Calculated properties

ωB97M-V//ωB97X-D3(BJ) run on gas-phase oxidative addition Ru(Me-amd)2(CO) + SiH2Cl2 → Ru(Me-amd)2(SiH2Cl)Cl(CO), Me-amd: N,N'-dimethylacetamidinate (remark: this method missed its lab check on activation energies) finished: enthalpic barrier at 298 K from infinitely separated reactants along the singlet reaction path = -11.8 kJ mol⁻¹
PW6B95-D3(BJ)//ωB97X-D3(BJ) run on metathesis reaction MoOCl₄ + Ga(CH₃)₃ → MoO(CH₃)Cl₃ + Ga(CH₃)₂Cl in the gas phase (remark: not checked against measurements) finished: enthalpic barrier at 298 K from infinitely separated reactants along the singlet reaction path = -11.1 kJ mol⁻¹
ωB97M-V//ωB97X-D3(BJ) run on the gas-phase ligand exchange Ga(CH3)3 + SiCl(CH3)3 → Ga(CH3)2Cl + Si(CH3)4 (remark: not checked against measurements) finished: enthalpic barrier at 298 K from infinitely separated reactants along the singlet reaction path = 123.6 kJ mol⁻¹
r2SCAN-D4//ωB97X-D3(BJ) run on gas-phase abstraction by NH₂ from Ru(C4H6)(PhEt) giving Ru(cyclo[C(CH₂CH₂)CHCHCHCHCH])(CH₂CHCHCH₂) and NH₃, PhEt: ethylbenzene (remark: the same calculation in ωB97M-V missed its lab check on activation energies) finished: enthalpy of activation at 298 K (doublet pathway, from separated reactants) = 10.8 kJ mol⁻¹
ωB97M-V//ωB97X-D3(BJ) run on metathesis reaction GeH₄ + Al(CH₃)₂Cl → GeH₃Cl + AlH(CH₃)₂ in the gas phase (remark: not checked against measurements; the saddle lies below the separated products) finished: enthalpic barrier at 298 K from infinitely separated reactants along the singlet reaction path = 100.6 kJ mol⁻¹
r2SCAN-D4//ωB97X-D3(BJ) (ωB97X-V for some structures) run on the gas-phase abstraction Ni(tmeda)Cl2 + OH → Ni(CH3N(CH2)CH2CH2N(CH3)CH3)Cl2 + H2O, tmeda: tetramethylethylenediamine (remark: the same calculation in ωB97M-V missed its lab check on activation energies; spin-contaminated) finished: enthalpy of activation at 298 K (doublet pathway, from separated reactants) = -55.7 kJ mol⁻¹
r2SCAN-D4//ωB97X-D3(BJ) run on metathesis reaction GeH₄ + SiH₂I₂ → GeH₃I + SiH₃I in the gas phase (remark: not checked against measurements) finished: enthalpic barrier at 298 K from infinitely separated reactants along the singlet reaction path = 164.2 kJ mol⁻¹
ωB97M-V//ωB97X-D3(BJ) run on homogeneous gas-phase protolytic reaction between Al(CH₃)ClI and HI producing AlClI₂ and CH₄ (remark: this method missed its lab check on activation energies) finished: enthalpic barrier at 298 K from infinitely separated reactants along the singlet reaction path = 28.0 kJ mol⁻¹
CCSD(T)//ωB97X-D3(BJ) run on metathesis reaction TaCl₅ + GeH₄ → TaHCl₄ + GeH₃Cl in the gas phase (remark: not checked against measurements; its basis overbinds saddles with such heavy atoms, so the barrier is probably too low) finished: enthalpic barrier at 298 K from infinitely separated reactants along the singlet reaction path = 88.0 kJ mol⁻¹
PW6B95-D3(BJ)//ωB97X-D3(BJ) run on homogeneous gas-phase protolytic reaction between SiBr₄ and (CH₃)₂NNH₂ producing SiBr₃NHN(CH₃)₂ and HBr (remark: the same calculation in ωB97M-V missed its lab check on activation energies; part of the path wasn't followed, so the barrier may be higher) finished: enthalpic barrier at 298 K from infinitely separated reactants along the singlet reaction path = 50.6 kJ mol⁻¹
r2SCAN-D4//ωB97X-D3(BJ) run on the gas-phase abstraction SiCl(CH3)3 + CH3 → Si(CH3)3 + CH3Cl (remark: the same calculation in ωB97M-V missed its lab check on activation energies; the saddle lies below the separated products) finished: enthalpy of activation at 298 K (doublet pathway, from separated reactants) = 145.9 kJ mol⁻¹
PBE0-D3(BJ)//ωB97X-D3(BJ) run on vapor-phase conversion of Al(C₂H₅)₃ to Al(CH₃C(O)O)(C₂H₅)₂ by protonolysis with CH₃C(O)OH (byproduct C₂H₆) (remark: the same calculation in ωB97M-V missed its lab check on activation energies) finished: enthalpic barrier at 298 K from infinitely separated reactants along the singlet reaction path = -98.1 kJ mol⁻¹